the reaction CHCO* → CHC* + O* on Cu(111) by harmonic transition-state theory on r2SCAN+rVV10//rev-vdW-DF2 (remark: the same calculation in rev-vdW-DF2 missed its lab check on barriers) -> 200 °C forward rate constant, log10(k/s⁻¹) -10.9, 300 °C forward rate constant, log10(k/s⁻¹) -6.9, 400 °C forward rate constant, log10(k/s⁻¹) -4.1, base-10 logarithm of the per-site reverse rate constant in s⁻¹ at 300 °C and unit coverages -0.8
one added water molecule (whole or as two hydroxyls) in amorphous In-Zn oxide (In:Zn = 5:1), at a site beside a void where it rests at charge 0 as two hydroxyls, with O bonded to In at 2.14 Å, In at 2.16 Å, and O bonded to In at 2.29 Å, In at 2.29 Å, In at 2.34 Å, Fermi level at the conduction band minimum, against water vapour by r2SCAN (remark: a learned potential made the glass; not checked against measurements, and a related check on crystals missed; without dispersion; one site in one model; includes a lasting rearrangement of the glass) -> formation energy at charge 0 -1.19 eV
gaseous Ba(OH)2⁺, doublet, cation of: dihydroxobarium by ωB97X-D3(BJ) -> Ba–O interatomic distance (central atom to ligand) 2.314 Å, O–Ba–O angle 57 deg
interstitial O in amorphous In-Zn oxide (In:Zn = 1:5), at a site where it rests at charge 0 as a peroxide ion, with O bonded to In at 2.16 Å, In at 2.21 Å, and O bonded to Zn at 1.97 Å, Zn at 2.00 Å by r2SCAN (remark: a learned potential made the glass; not checked against measurements, and a related check on crystals missed; the RPA puts such levels lower in energy; one site in one model) -> (0/2−) transition level below the conduction band 0.62 eV
reaction Rh(acac)3(g) + 24 N2O(g) → Rh(s) + 15 CO2(g) + 21/2 H2(g) + 24 N2(g), acac: acetylacetonate by ωB97M(2) with measured sublimation enthalpies (remark: the same calculation in ωB97M-V missed its lab check) -> enthalpy of reaction at 298 K -70.09 eV
gaseous (1,5-cyclooctadiene)(ethylcyclopentadienyl)iridium (Ir(EtCp)(cod)), C atom (bonded to H, 2 C and Ir; C-C 1.44 to 1.53 Å, C-Ir 2.11 Å; one of 4 alike), isolated molecule by r2SCAN ΔSCF on r2SCAN+rVV10 geometries (remark: its lab check passed, but lacked some of these elements) -> C 1s CEBE (vs. vacuum, calibrated to one measured line) 289.30 eV, E_B(C 1s) − E_B(C 1s of C bonded to 4 H in gas-phase CH4) -1.54 eV, C 1s XPS shift due to initial-state effects, relative to C with 4 bonded H neighbors in CH4 vapor 0.39 eV, final-state contribution to the C 1s core-level shift relative to C bonded to 4 H in gas-phase CH4 -1.93 eV
SiOCN (amorphous, 11 at% H, model formula Si40O40N18C10H14), reaction Si-O + H2 → Si-H + H-O of one molecule with one Si-O bond, at one 1.63 Å bond picked as typical, with the attacked Si bonded to 3 O and 1 C, and the leaving O to 2 Si at an angle of 160° to the bond by PBE0-D3(BJ) on r2SCAN+rVV10 geometries (remark: barely checked against measurements; the glass is a bond-switching model; probably about 0.2 eV too low, to judge by coupled cluster on molecules) -> transition state energy E_TS (referenced to the free gas and pristine glass) 2.76 eV, activation energy E_a from the lowest-energy pre-reaction state at the bond 2.58 eV
single Rh atom on unsupported monolayer hexagonal BN with a six-atom ring hole passivated by 6 H, one per rim atom by rev-vdW-DF2 on r2SCAN+rVV10 geometries (remark: not checked against measurements; a trap on the path costs more to leave; leaving the opening costs more) -> energy barrier for passing through the monolayer from the landing site 0.27 eV
4H-SiC, Nb dopant on a Si site, on the quasi-cubic site of Si, net spin 1 μB at charge 0 and 2 μB at charge -1 by DD-r2SCAN (remark: such values missed their lab check) -> vertical photoluminescence energy for electron capture at charge 0 0.22 eV, vertical photoionisation energy for electron release from charge state -1 0.93 eV, E_em^vert (h⁺ capture, initial q = -1) 2.57 eV, vertical excitation energy from the VBM to the defect level, initial charge state 0 3.28 eV
SnS-structured monolayer SnTe, at +4% strain along the armchair axis with the other axis held, relaxed from a polar start by HSE06 on r2SCAN+rVV10 geometries (remark: not checked against measurements) -> calculated energy gap 1.3 eV
wurtzite AlN with 33.3% Sb on the cation sublattice, stress-free, one quasi-random Al32Sb16N48 cell by HSE06 (remark: the same calculation in r2SCAN+rVV10 missed its lab check; linear only in small fields; functionals disagree widely) -> kt² 0.7 %
ZnO(0001) (wurtzite, hydroxylated, bridging OH 5.6/nm²), band of the O-H stretch of OH bonded to three Zn (6 modes per cell), 1.1 nm² cell by PBEsol (remark: not checked against measurements; the slab has an unscreened polarization field; rough, from few k-points) -> in-plane IR intensity per cell (x + y) 2.9 km/mol